Simulation summary

Q: What does DFT (r2SCAN) give for LiCa3Ag2P3 (Amm2)?
A: The density-of-states mass of the electrons is 0.23 mₑ, the electron mass in the lightest direction is 0.19 mₑ, the electron mass in the heaviest direction is 0.38 mₑ, the electrons' distance to the next band at their edge is 0.75 eV, the density-of-states mass of the holes is 0.33 mₑ and the hole mass in the lightest direction is 0.13 mₑ.

Task: estimate the r2SCAN+rVV10 result for BaSnS2 (P21/c).
Answer: density-of-states mass of the electrons 1.06 mₑ, electron mass in the lightest direction 0.35 mₑ, electron mass in the heaviest direction 1.79 mₑ, electrons' distance to the next band at their edge 0.35 eV, density-of-states mass of the holes 0.87 mₑ and hole mass in the lightest direction 0.53 mₑ

Task: estimate the DFT (r2SCAN) result for 2H-MoTe2 (P63/mmc).
Answer: density-of-states mass of the electrons 1.74 mₑ, electron mass in the lightest direction 0.50 mₑ, electron mass in the heaviest direction 0.54 mₑ, electrons' distance to the next band at their edge 0.77 eV, density-of-states mass of the holes in r2SCAN 1.67 mₑ and hole mass in the lightest direction 1.10 mₑ

Q: What does r2SCAN+rVV10 give for Co2Ge3Te3 (R-3)?
A: The density-of-states mass of the electrons is 1.28 mₑ, the electron mass in the lightest direction is 0.73 mₑ, the electron mass in the heaviest direction is 0.78 mₑ, the electrons' distance to the next band at their edge is 0.00 eV, the density-of-states mass of the holes is 0.14 mₑ and the hole mass in the lightest direction is 0.15 mₑ.